Calculated properties

ωB97M-V/SMD//B3LYP-D4 with no outer waters gives the aqueous conversion of [La(NO3)(OH)(H2O)6]⁺ (distorted dodecahedral, singlet, ligand bound by 1 O) to [La(NO3)(OH)(H2O)4]⁺ (pentagonal bipyramidal, singlet, ligand bound by 2 O) (balanced by liquid water; ligand, in any protonation state: nitrate) (remark: not checked against measurements) a standard Gibbs energy change at 25 °C of -9.6 kJ/mol. PBE0-D3(BJ)/SMD//B3LYP-D4 with no outer waters predicts that the aqueous conversion of [VF2(OH)2(H2O)2]⁻ (distorted octahedral, triplet) to [VF2(OH)2(H2O)]⁻ (trigonal bipyramidal, triplet) (balanced by liquid water) (remark: not checked against measurements) has a standard Gibbs energy change at 25 °C of -16.6 kJ/mol. ωB97M-V/SMD//B3LYP-D4 with 12 explicit outer waters and a learned potential's vibrations predicts that the aqueous conversion of [Pb(C3H3O4)(H2O)3]⁺ (seesaw, singlet, ligand bound by 1 carboxyl O, protonated at carboxyl O) to [Pb(C3H3O4)(H2O)5]⁺ (trigonal prismatic, singlet, ligand bound by 1 carboxyl O, protonated at carboxyl O) (balanced by liquid water; ligand, in any protonation state: malonate) (remark: not checked against measurements; unsure by about 10 kJ/mol) has a standard Gibbs energy change at 25 °C of 6.0 kJ/mol. r²SCAN-D4/SMD//B3LYP-D4 with no outer waters predicts that the aqueous conversion of [Ti(C6H6O7)(OH)(H2O)2] (distorted octahedral, doublet, ligand bound by 1 alcohol OH and 2 carboxyl O, protonated at carboxyl O and coordinated alcohol O) to [Ti(C6H5O7)(H2O)3] (octahedral, doublet, ligand bound by 1 alcohol O and 2 carboxyl O, protonated at carboxyl O) (balanced by liquid water; ligand, in any protonation state: citrate) (remark: not checked against measurements) has a standard Gibbs energy change at 25 °C of -2.0 kJ/mol. ωB97M-V/SMD//B3LYP-D4 with 12 explicit outer waters and a learned potential's vibrations predicts that the aqueous conversion of [Mn(C6H5O7)(H2O)3] (octahedral, quintet, ligand bound by 1 alcohol O and 2 carboxyl O, protonated at carboxyl O) to [Mn(C6H6O7)(OH)(H2O)2] (octahedral, quintet, ligand bound by 1 alcohol OH and 2 carboxyl O, protonated at carboxyl O and coordinated alcohol O) (balanced by liquid water; ligand, in any protonation state: citrate) (remark: not checked against measurements; unsure by about 10 kJ/mol) has a standard Gibbs energy change at 25 °C of 13.0 kJ/mol. PBE0-D3(BJ)/SMD//B3LYP-D4 with no outer waters predicts that the aqueous conversion of [Co(C2O4)(OH)(H2O)3] (octahedral, singlet, ligand bound by 2 carboxyl O) to [Co(C2O4)(OH)(H2O)3] (octahedral, quintet, ligand bound by 2 carboxyl O) (ligand, in any protonation state: oxalate) (remark: not checked against measurements) has a standard Gibbs energy change at 25 °C of -7.0 kJ/mol. r²SCAN-D4/SMD//B3LYP-D4 with no outer waters predicts that the aqueous conversion of [Bi(C6H5O2)(H2O)6]²⁺ (distorted pentagonal bipyramidal, singlet, ligand bound by 1 phenolic O, protonated at phenolic O) to [Bi(C6H5O2)(H2O)5]²⁺ (pentagonal bipyramidal, singlet, ligand bound by 1 phenolic O and 1 phenolic OH, protonated at coordinated phenolic O) (balanced by liquid water; ligand, in any protonation state: catecholate) (remark: not checked against measurements) has a standard Gibbs energy change at 25 °C of -11.1 kJ/mol. LC-ωPBE-D3(BJ)/SMD//B3LYP-D4 with no outer waters gives the aqueous conversion of [Ba(C2O4)(OH)(H2O)6]⁻ (distorted dodecahedral, singlet, ligand bound by 1 carboxyl O) to [Ba(C2O4)(OH)(H2O)4]⁻ (capped trigonal prismatic, singlet, ligand bound by 2 carboxyl O) (balanced by liquid water; ligand, in any protonation state: oxalate) (remark: not checked against measurements) a standard Gibbs energy change at 25 °C of -18.2 kJ/mol.